Computed values

* D022 NbAl3: r²SCAN, at 300 K with vibrations V(300 K) from r2SCAN with phonon contributions 15.92 Å³ per atom
* KC4N3 [R-3c, #167]: r²SCAN, at 300 K with vibrations V(300 K) from r2SCAN with phonon contributions 17.58 Å³ per atom